First-principles data

According to LDA, a neutral O vacancy (V_O) (site 2 of 8) in SnSi2GeO8 (P1, triclinic) (24-atom cell, from the pure elements) (remark: doubtful: it includes the strain energy of another functional's geometry) has a defect formation energy of 3.89 eV. At the r²SCAN level, a neutral P vacancy (V_P) (site 1 of 2) in alpha-CdP2 (24-atom cell, P-rich) shows a defect formation energy of 2.28 eV. According to r²SCAN, a neutral Mg vacancy in MgO (Fm-3m) (32-atom cell, O-rich) has a defect formation energy of 3.21 eV. At the PBEsol level, a neutral Si vacancy (V_Si) in L21 Ni2MnSi (32-atom cell, from the pure elements) shows a defect formation energy of 3.03 eV. According to rSCAN, a neutral O interstitial (O_i) in Ga2BAl3N6 (P31m, trigonal) (36-atom cell, from the pure elements) (remark: doubtful: it includes the strain energy of another functional's geometry) has a defect formation energy of 1.36 eV. According to PBEsol, a neutral N vacancy (V_N) (3-fold site) in LiGe2N3 (Cmc2_1, orthorhombic) (36-atom cell, from the pure elements) has a defect formation energy of 3.10 eV. At the vdW-DF-C09 level, a neutral Zr vacancy in perovskite BaZrS3 (Pnma) (40-atom cell, from the pure elements) (remark: doubtful: it includes the strain energy of another functional's geometry) shows a defect formation energy of 7.38 eV. At the r²SCAN level, a neutral As vacancy (site 7 of 8) in GaAl3As4 (Pm) (32-atom cell, from the pure elements) (remark: doubtful: it includes the strain energy of another functional's geometry) shows a defect formation energy of 4.59 eV. According to SevenNet-l3i5 (machine-learned potential), a neutral Se vacancy in 2H-TaSe2 (P63/mmc) (24-atom cell, Ta-rich) (remark: doubtful: it includes the strain energy of another functional's geometry) has a defect formation energy of 1.22 eV. According to PET-MAD-S 1.6 (machine-learned potential), a neutral Ru vacancy (V_Ru) in ThCr2Si2-type BaRu2As2 (I4/mmm, tetragonal) (25-atom cell, from the pure elements) has a defect formation energy of 1.05 eV. At the MACE-MPA-0 (machine-learned potential) level, a neutral C interstitial in Fe3Co2Al (P4/mmm) (24-atom cell, from the pure elements) shows a defect formation energy of 1.54 eV. At the PBEsol level, a neutral Nb vacancy (V_Nb) (site 1 of 2) in Nb4Co4Sn3Pb (P-43m, cubic) (24-atom cell, from the pure elements) shows a defect formation energy of 4.29 eV. At the WC level, a neutral C vacancy (V_C) in Nb2C (Pnma, orthorhombic) (24-atom cell, C-rich) (remark: doubtful: it includes the strain energy of another functional's geometry) shows a defect formation energy of 3.06 eV. According to SevenNet-0 (machine-learned potential), a neutral Y vacancy (V_Y) in YGaAl2N4 (P-42m, tetragonal) (32-atom cell, from the pure elements) has a defect formation energy of 7.45 eV. At the PBE level, a neutral C vacancy (V_C) (site 1 of 8) in Ta3NbSi4C8 (P3m1, trigonal) (48-atom cell, from the pure elements) shows a defect formation energy of 1.09 eV. According to SevenNet-l3i5 (machine-learned potential), a neutral H interstitial in NaI (Fm-3m) (32-atom cell, Na-rich) has a defect formation energy of 1.86 eV.